| compound | space group | system | theory | remark | result |
|---|---|---|---|---|---|
| Cr3Mn3O8 | C2/m | neutral Mn vacancy (4-fold site), 28-atom cell | r2SCAN+rVV10 | not the ground state | cell spin magnetic moment 39 Bohr magnetons; largest local spin magnetic moment μ_spin 4.167 Bohr magnetons |
| I1 O6 Pt1 Rb1 | P312, No. 149 | (11-20)-oriented surface, 10.4 Å slab | vdW-DF2 | - | electron affinity (EA) 5.17 eV |
| Tl2HgBr4 (thallium mercury bromide) | C2/m, No. 12 | (001)-oriented surface, 7.7 Å slab | DFT (PBEsol) | - | calculated min. direct gap 2.246 eV |
| Ba-La-Pt compound BaLa2Pt | R-3m, No. 166 | - | r2SCAN meta-GGA | - | formation energy from the elements -0.59 eV atom⁻¹ |